Computed values

| Compound | Functional | Closest Zn separation at the diffusion saddle point (lowest-barrier hop) [Å] | Δz from the clean surface's topmost atom, at the saddle point of the hop with the lowest activation energy [Å] | net atomic charge from Bader analysis at the saddle of the easiest hop [e] | Magnitude of the adatom's Hirshfeld spin moment at the transition state of the lowest-barrier hop [Bohr magnetons] |
|---|---|---|---|---|---|
| Zr/Zn(0001) (single adatom) | r²SCAN+rVV10 | 2.65 | 1.87 | 0.82 | 1.84 |